Formula & Symmetry & Case & Theory & Remark & Maximum zone-center phonon frequency (no LO-TO splitting) [1/cm] \\
\hline
Pt$_{3}$SnS$_{8}$ & No. 12 & in the unit cell of SnPt$_{3}$Se$_{8}$ & r2SCAN+D3(BJ) & without LO-TO splitting & 326 \\
Sc$_{2}$SbSe & No. 166 & - & r²SCAN & without LO-TO splitting & 232 \\
Pb2CdSnTe4 & R-3m & - & MACE-MPA-0 (machine-learned potential) & without LO-TO splitting & 134 \\
Zn$_{2}$Hg$_{2}$CdSe$_{5}$ & No. 160 & +3.6% biaxial strain parallel to (0001) & GGA-PBEsol & without LO-TO splitting & 216 \\
SnHgYb & No. 186 & -1% biaxial strain parallel to (0001) & MACE-MPA-0 (machine-learned potential) & without LO-TO splitting & 138 \\
PtPd$_{2}$MnO$_{6}$ & No. 65 & - & GGA-PBEsol & without LO-TO splitting & 726 \\
InMg$_{7}$ & No. 187 & - & GGA-PBEsol & without LO-TO splitting & 260 \\
Sn$_{3}$Ag$_{2}$ & No. 164 & - & GGA-PBEsol & without LO-TO splitting & 132 \\